| compound | space group | case | theory | remark | result |
|---|---|---|---|---|---|
| aqueous etch step in which HF plus H3O⁺ breaks the Ge-O bond of GeH3-OH | - | reactants plus 3 explicit H2O, preformed etchant complex conc. 1 M, associative mechanism | ωB97M-V/SMD//B3LYP-D4 | this method missed its lab check | electronic energy of the reactant complex relative to the isolated reactants -38.0 kJ mol⁻¹ |
| hydroxylated hexagonal La2O3(0001) surface with 10.0 OH/nm² | - | band of the bend of OH bonded to three La (mixed with the bend of OH bonded to two La; the 2nd highest in wavenumber of 3 such; 2 modes per cell) at the reacting site before the step O-H* + MoO2Cl2 → O-MoO2Cl* + HCl, 1.2 nm² supercell | r2SCAN+rVV10 | such values missed their lab check in r2SCAN+rVV10; one of several forms of this termination | ω_harm (lowest mode of the band) 640 cm-1; highest harmonic frequency in the band 670 cm-1; ν̃_harm (E ⊥ surface) 650 cm-1; harmonic vibrational wavenumber for polarisation in the surface plane 643 cm-1 |
| bare Mo(110) | - | C atom (bonded to H and 2 C, and to 3 Mo of the surface) of intact adsorbed MgCp2, coverage 0.89 per nm² | RPBE ΔSCF on r2SCAN+rVV10 geometries | its lab check passed, but had no case like this; partly dissociated, with a bond stretched by over 18% | C 1s binding energy (referenced to the Fermi level, calibrated to one measured line) 284.96 eV |
| HfZrO4 | Pc | Au on Hf's site, net spin 1 μB at charge -2 and 0 μB at charge -3 | DFT-HSE06 | it has rearranged away from the named sites; one vibration describes it poorly; the host also self-traps holes; such values missed their lab check | spectral width of the emission at T = 0 K (h⁺ capture, initial q = -3) 0.39 eV |